Computed values

Sr2CP2Cl2 (C2/m, no. 12) ((001)-plane biaxial strain: -1%) was studied in PET-OMat-S+D3(BJ) (machine-learned potential) (remark: without LO-TO splitting), where its maximum zone-center phonon frequency (no LO-TO splitting) equals 1309 1/cm. B2 NiAl (Pm-3m) (at 1.5 GPa) was studied in DFT-PBEsol (remark: without LO-TO splitting), where its maximum zone-center phonon frequency (no LO-TO splitting) equals 309 1/cm. Ga3AsSb2 (I-4m2, no. 119) was studied in PET-MAD-S 1.6 (machine-learned potential) (remark: without LO-TO splitting), where its maximum zone-center phonon frequency (no LO-TO splitting) equals 244 1/cm. Within PET-OMAD-S (machine-learned potential), a freestanding sheet of ordered Ge0.5Sn0.5SSe (-1.2% equibiaxial in-plane strain) (remark: without LO-TO splitting) is found to have a maximum zone-center phonon frequency (no LO-TO splitting) of 347 1/cm.